Within transition-state theory on r²SCAN+rVV10, the reaction Hf(NEtMe)4 → HfC12H32N4(H)* (in which the surface's O-H bond parts, with what it took from the surface in brackets; Hf(NEtMe)4 = tetrakis(ethylmethylamido)hafnium) at a full inhibitor layer of aniline (bound by aniline + OH* → C6H6N* + H2O; 4.2 per nm²), less one molecule per cell, on amorphous HfO$_2$ film surface with an areal OH density of 6.7/nm² (surface cell area 1.19 nm², p = 10 Pa) (remark: not checked against measurements; one patch of a glass that a learned potential made; with estimated vibrations) is found to have a decadic logarithm of the reverse reaction rate constant, k in s⁻¹, at 250 °C of 10.4.
Within transition-state theory on r²SCAN+rVV10, the reaction MoCl5 → MoCl4* + Cl* at a full inhibitor layer of hexafluoroacetylacetone (enol) (bound by Hhfac + OH* → C5HO2F6* + H2O; 2.7 per nm²) on amorphous Al$_2$O$_3$ film surface with an areal OH density of 7.2/nm² (surface cell area 1.11 nm², p = 10 Pa) (remark: not checked against measurements; a product has no bond to the surface, and might desorb; a surface atom is drawn up, over an unknown barrier; an unconfirmed saddle; one patch of a glass that a learned potential made; other bonds change too; the slab has a lower form; with estimated vibrations) is found to have a decadic logarithm of the reverse reaction rate constant, k in s⁻¹, at 400 °C of -0.3.
Within transition-state theory on optB88-vdW//r²SCAN+rVV10, the reaction Ru(chd)(CO)3 → Ru(chd)(CO)2* + CO* (Ru(chd)(CO)3 = tricarbonyl(1,3-cyclohexadiene)ruthenium) at a full inhibitor layer of pyridine (bound by pyridine → pyridine*; 2.5 per nm²), less one molecule per cell, on clean (0001) facet of Ru (surface cell area 1.57 nm², p = 10 Pa) (remark: not checked against measurements; from a constrained structure, not a true saddle; other bonds change too; with estimated vibrations) is found to have a decadic logarithm of the reverse reaction rate constant, k in s⁻¹, at 250 °C of 7.7 and a lg of the reactive collision probability at the surface at 250 °C of 0.0.
Within transition-state theory on r²SCAN+rVV10, the reaction O-H* + Ru(EtCp)2 → O-Ru(EtCp)* + EtCpH (Ru(EtCp)2 = bis(ethylcyclopentadienyl)ruthenium) on amorphous InGaZnO$_4$ film surface with an areal OH density of 6.9/nm² (surface cell area 1.16 nm², p = 10 Pa) (remark: this method missed its lab check on sticking probabilities; one patch of a glass that a learned potential made; the slab has a lower form) is found to have a decadic logarithm of the reverse reaction rate constant, k in s⁻¹, at 250 °C of 7.0 and a lg of the reactive collision probability at the surface at 250 °C of -15.3.